First-principles data

## a-InGaZnO (In:Ga:Zn = 2:1:1), Ga atom (bonded to 4 O; 2.43 Å from the defect) at interstitial H (charge -1; as a hydroxyl; nearest metals Ga at 2.4 Å, In at 2.5 Å, In at 2.6 Å, Zn at 2.7 Å and In at 3.0 Å)
LAK on r2SCAN geometries results
remark: such values missed their lab check; a learned potential made the glass; it may ionize in a larger cell; metals trap two of the electrons, and in HSE06 such forms are almost never as stable as charge +1
quadrupole interaction constant C_Q of the ⁷¹Ga nucleus: 13.5 MHz

## amorphous-phase InGaZnO4, Ga atom (bonded to 4 O; to 5 O without the defect; 2.51 Å from the defect) at an O vacancy (charge 0; the missing O was bonded to 3 In and 1 Ga; nearest metals In at 1.5 Å, In at 2.1 Å, Ga at 2.5 Å, In at 2.8 Å and Ga at 3.5 Å)
HSE06 on r2SCAN geometries results
remark: such values missed their lab check; a learned potential made the glass
quadrupole interaction constant C_Q of the ⁷¹Ga nucleus: 10.1 MHz